V_O defect in the interface region of a-HfO₂ on a-In₃GaZn₂O₈, 6.3 Å into the amorphous In3GaZn2O8 from interface 2, total charge 0, reaction: the O vacancy + H2 → 2 H on its cations
functional: RPBE + transition-state theory with a kT/h prefactor
remark: one path at one site in one model; may include a change elsewhere in the stack; not checked against measurements
lg(kf/s⁻¹), ZPE-corrected, at 125 °C: 4.5
lg(kf/s⁻¹), ZPE-corrected, at 400 °C: 8.2
log10 k_−1 (k_−1 in s⁻¹, reverse step, ZPE-corrected) at 125 °C: 2.9
log10 k_−1 (k_−1 in s⁻¹, reverse step, ZPE-corrected) at 400 °C: 7.2

gaseous InMe2(AsH3), name: (arsine)dimethylindium
functional: binary-encounter-Bethe (BEB) theory on Hartree-Fock orbitals with an ωB97M-V threshold
remark: not checked against measurements
kiz (Maxwellian, Te = 2 eV): 1.5e-15 m³/s
kiz (Maxwellian, Te = 3 eV): 6.9e-15 m³/s
kiz (Maxwellian, Te = 5 eV): 3.1e-14 m³/s
kiz (Maxwellian, Te = 10 eV): 1.3e-13 m³/s

NH₂- and H-passivated Si(100)-(2×1) with one of each on every dimer and the NH₂ groups lined up on a single side of the row, inhibitor layer of aniline (bound by aniline → C6H6N* + H*, opening a bond of the surface), in-plane cell area 1.18 nm²
functional: ωB97M-V//r2SCAN+rVV10
remark: r2SCAN+rVV10 missed its lab check on layers' densities and losses; this layer may not form
maximum coverage before sites run out or added molecules gain over 0.5 eV less than the first: 2.5 molecules per nm²

single W-for-Si substitution 5.0 Å under the mixed Ni–Si termination of NiSi(010), lattice parameters b < a < c
functional: rev-vdW-DF2
remark: this method missed its lab check on pure metals
W-for-Si substitution energy vs. solid tungsten and silicon: 3.24 eV

gaseous SiCl2(NH2)2, name: diaminodichlorosilane
functional: ωB97X-D3(BJ)
silicon–chlorine distance (centre to ligand): 2.053 Å
silicon–nitrogen distance (centre to ligand): 1.691 Å
Cl–Si–Cl interatomic angle: 106 °
θ_min(Cl–Si–N): 105 °
widest angle at silicon between Si–Cl and Si–N bonds: 116 °
N–Si–N interatomic angle: 109 °

gas-phase dissociation Hf(NMe2)2(OEt) → Hf(NMe2)(OEt) + NMe2
functional: B2GP-PLYP-D3(BJ)//ωB97X-D3(BJ)
remark: not checked against measurements
bond cleavage energy at 0 K: 3.75 eV

IGZO (P2/m), phosphorus replacing oxygen, q = -1 defect on the O lattice site having 1 Zn at d = 1.98 Å and 3 In at d = 2.15–2.17 Å, Ga/Zn row-ordered cell
functional: r2SCAN meta-GGA
Bader partial charge q on one oxygen atom lying 4.2 Å from the defect center: -1.31 e
avg. Bader charge (2 O sites, 5.3 Å from defect center): -1.31 e

gas-phase reaction MoCl4(thf)2 → MoCl3(thf)2 + Cl, thf: tetrahydrofuran
functional: a collision-limit estimate on ωB97M-V//PBE0-D3(BJ)
remark: not checked against measurements
upper limit of log10 k∞ (k∞ in s⁻¹) at 200 °C: -12.6
upper limit of log10 k∞ (k∞ in s⁻¹) at 300 °C: -7.4
upper limit of log10 k∞ (k∞ in s⁻¹) at 400 °C: -3.7

Ni3Al (Pm-3m), interstitial F, most stable site, F next to 1 Al and 3 Ni, F taken from HF with release of H2
functional: r2SCAN meta-GGA
remark: not checked against measurements; run without spin, though r2SCAN would give the crystal moments
dissolution energy neglecting zero-point vibrations: 3.57 eV
solution energy E_sol including zero-point energy: 3.54 eV

cleavage by aqueous HF of the Hf–N bond in a Hf(OH)₃-NHHf(OH)₃ cluster modeling the oxidized surface of hafnium nitride, 1 M etchant, 3 more waters treated explicitly, bond from the metal to the incoming group forms first
functional: PBE0-D3(BJ)/SMD//B3LYP-D4
remark: this method missed its lab check; includes the metal's uptake of water; the metal may hold too few waters; forms with a further bridge, which can be much lower, were left out
reactant-complex free energy at 25 °C, referenced to the free reactants: -133.0 kJ/mol
free energy of the Hf–F bond-forming transition state TS1 relative to the isolated reactants at 25 °C: -113.8 kJ/mol
Gibbs energy with respect to the infinitely separated reactants of the intermediate with the bond intact and a new group other than water coordinated to the metal at 25 °C: -167.1 kJ/mol
ΔGPC relative to isolated reactants (T = 25 °C): -222.7 kJ/mol

gas-phase dissociative attachment (e + S(OH)₂ → OH + S(OH)⁻)
functional: B2GP-PLYP-D3(BJ)//ωB97X-D3(BJ)
remark: not checked against measurements
thermochemical onset at 0 K: 1.52 eV

gaseous InCl2(OH2), name: aquadichloroindium
functional: ωB97X-D3(BJ)
indium–chlorine distance (centre to ligand): 2.369 Å
R_In–O: 2.384 Å
Cl–In–Cl interatomic angle: 115 °
Cl–In–O angle: 86 °

surface-fluorinated bixbyite In₂O₃(111) (F coverage: 3.4 atoms/nm²), reaction In* + 3 F* + Hhfac(g) → In vacancy + InF2(hfac)(g) + HF(g) at a top In atom (originally bonded to 3 O and 3 F), 1.78 nm² slab cell
functional: RPBE//r2SCAN+rVV10
remark: r2SCAN+rVV10 missed its lab check on which materials etch
net reaction energy per atom removed: 3.39 eV

elemental silver (Fm3̄m), gallium on a lattice site
functional: RPBE
remark: the same calculation in PBEsol missed its lab check
elastic dipole P, with Pij = P δij (positive for expansion of the host): -0.8 eV

SiH-Si + HF₂⁻ reaction in water (Si-Si dimer bond cleavage, H-capped nine-atom Si(100) cage model of silicon), 1 M etchant, 3 more waters treated explicitly, associative channel
functional: LC-ωPBE-D3(BJ)/SMD//B3LYP-D4
remark: this method missed its lab check; no saddle was found, so a constrained structure stands in for it
free energy of the Si–Si cleavage transition state TS2 at 25 °C relative to the reactants at infinite separation: 96.7 kJ/mol

adsorbed PCl₃ on clean NiAl(110), 1.08 intact molecules per nm²
functional: r2SCAN+rVV10
remark: this method missed its lab check; at best metastable, as a reacted form is lower in r2SCAN+rVV10
adsorbate binding energy Eb (more negative = stronger binding): -1.31 eV

Pt₂Sn₃ (P6₃/mmc), at the r2SCAN equilibrium geometry
functional: LAK + Boltzmann transport with a constant mean free path
remark: the same calculation in r2SCAN missed its lab check; so anisotropic that a polycrystal's value can lie far from the mean
295 K Hall concentration (unsigned, from the mean Hall coefficient): 6.60 ×10²² cm⁻³
Hall mobility per nm of mean free path at 295 K: 0.616 cm²/Vs

scission of surface-bound W(C₂H₄)Cl₄ into surface-bound WCl₄ and C₂H₄ on W(110)
functional: RPBE//rev-vdW-DF2
remark: this method puts whole depositions too far uphill
reaction energy E_rxn, non-interacting separate adsorbates: -0.43 eV

4H-silicon carbide, titanium interstitial, 4H polytype, charge +2, spin 1, about C3v symmetry, nucleus: Ti with 6 C at 2.09 to 2.34 Å and 6 Si at 2.22 to 2.53 Å, part of the defect and with the most spin
functional: HSE06 hybrid DFT
Voronoi spin population of the atom: 1.151 electrons
local s-channel spin population (PAW-sphere projection): 0.010 electrons
atomic p spin population ρp (PAW sphere): 0.015 electrons
integrated d spin density inside the atomic PAW sphere: 1.144 electrons

non-crystalline In-Zn oxide of metal composition In:Zn = 1:3, Zn atom (bonded to 3 O; to 5 O without the defect; 1.92 Å from the defect) at an O vacancy (charge 0; the missing O was bonded to 1 In and 3 Zn; nearest metals In at 1.7 Å, Zn at 1.8 Å, Zn at 1.9 Å, Zn at 2.3 Å and Zn at 3.4 Å)
functional: HSE06 on r2SCAN geometries
remark: such values missed their lab check; a learned potential made the glass
⁶⁷Zn quadrupole coupling constant (C_Q): 12.1 MHz

gaseous NbCl2⁺, cation of: niobium dichloride
functional: ωB97M-V//ωB97X-D3(BJ)
multiplicity of the most stable spin state: 3

shorted MIM structure with TiN(001) plates and a (001)-oriented P4mm KNbO₃ insulator, 17 cation planes thick, ending in KO, rock-salt TiN strained to fit the film, abrupt single-domain model, polarity named as it started
functional: r2SCAN+rVV10
remark: not checked against measurements; the electrode is strained by up to 6.0%; the film lost most of its polarization as it relaxed; carriers spilled into the film in r2SCAN+rVV10, so barriers and fields reflect a pinned band edge, not the interface
out-of-plane polarisation P⊥ (film-centre structure, zero field): 8.6 μC/cm²

reaction Ru(PhEt)(chd)* → Ru(chd)* + PhEt* on Ru(0001), PhEt: ethylbenzene, chd: 1,3-cyclohexadiene
functional: harmonic transition-state theory on RPBE//rev-vdW-DF2
remark: the path may rise further; only an estimate, as no saddle converged
log10(k_rev/s⁻¹) at 300 °C, per site at unit coverages: -19.2
reactive sticking coefficient at 300 °C (log10): -21.7

aqueous cleavage of the B-O bond of [B(OH)3-OSiH3]⁻ (a cluster model of borosilicate glass) by H3PO4, 3 extra explicit H2O, [etchant] = 1 M, dissociative mechanism
functional: r2SCAN-D4/SMD//B3LYP-D4
remark: this method missed its lab check; the change with temperature is unreliable
common logarithm of the transition-state theory (TST) rate per bond per second in 1 molar etchant at 80 °C: 6.9
common logarithm of the transition-state theory (TST) rate per bond per second in 1 molar etchant at 160 °C: 8.0